First-principles data

interstitial H in amorphous In-Sn-Zn-O with an In:Sn:Zn atomic ratio of 1:1:1
functional: HISS + transition-state theory with r²SCAN prefactors
remark: a learned potential made the glass; the activation energy is too high, to judge by measurements on In-Ga-Zn oxides
standard deviation over samples of E_a for defect diffusion, charge state +1, T from 100 to 400 °C: 0.25 eV